Computed values

AM05 predicts that a neutral Sc vacancy in rock-salt ScN in Fm-3m (32-atom cell) (remark: doubtful: the moment doesn't fit the electron count, so bands are partly filled on this k-mesh) has a total spin moment ms of the cell of 0.893 μ_B and a maximum atom-resolved spin moment of 0.078 μ_B.

revPBE gives Cs2RbSn3Br9 in P-3m1 a harmonic mean of the directional hole effective masses of 0.074 m₀.

PBE predicts that the (11-20) surface of CsNaCl2 in R-3m (11.1 Å film) has an ionisation energy of 5.60 eV.

optB88-vdW gives ordered InGaSb0.75As0.25Bi in R3m a density of states within about 0.4 eV of the Fermi energy of 0.129 states/eV per atom.

PBE gives a (001) slab of ullmannite-type PdSbS (t_film = 6.3 Å) an electron work function of 4.78 eV.

r2SCAN gives the neutral point defect H(i) in Ir3SnO8 in P2/m (24-atom simulation cell, with respect to the elemental phases) (remark: doubtful: it includes the strain energy of another functional's geometry) an E_form of -0.03 eV.

PBEsol predicts that ordered Sn0.75Ge0.25 in I-42d has a mass density of 7.229 g/cm^3, a ⟨dNN⟩ of 2.873 Å, a unit-cell parameter a of 7.989 Å, a c lattice constant of 6.173 Å, a Sn–neighbour distance averaged over the 6 closest atoms of 3.012 Å and a Ge–neighbour distance averaged over the 6 closest atoms of 2.906 Å.

PBE+rVV10L predicts that the neutral point defect Se(W) (next to 6 S) in ordered WS1.5Se0.5 in P3m1 (24-atom simulation cell, with respect to the elemental phases) (remark: doubtful: it includes the strain energy of another functional's geometry) has an E_form of 5.99 eV.